* alpha-quartz O2Si (space group P3_221, no. 154), Ga–Ge defect pair (Ga_Si–Ge_Si), charge 0, spin 1/2, about C1 symmetry, nucleus: O with 1 Si at 1.62 Å and 1 Ge at 1.71 Å, 2.8 Å from the atom with the most spin: r2SCAN on HSE06 geometries (remark: HSE06, which gave the structure, may spread the hole too far) CQ(¹⁷O) -6.65 MHz, local spin population from Voronoi analysis 0.043 electrons
* diamond cubic Si, Te–O defect pair (Te_Si–O_i), spin state with total moment 1 μB for defect charge +1 and 0 μB for defect charge 0: HSE06 (remark: depends on the cell's size; such barriers missed their lab check, and real ones can be far lower) Eb (Marcus), electron capture, q = +1 0.13 eV
* reactant complex of the gas-phase abstraction Co(tmeda)Cl2 + NH2 → Co(CH3N(CH2)CH2CH2N(CH3)CH3)Cl2 + NH3, triplet; tmeda: tetramethylethylenediamine: PBE0-D3(BJ)//ωB97X-D3(BJ) (remark: not checked against measurements; spin-contaminated) relative enthalpy at 298 K (vs. separated reactants) -75.9 kJ mol⁻¹
* Cu2Al3 (space group P-3m1): RPBE on rescaled r2SCAN geometries (remark: not checked against measurements) bulk ballistic G/A along [1-100] (T = 300 K) 0.618 ×10¹⁵ S/m²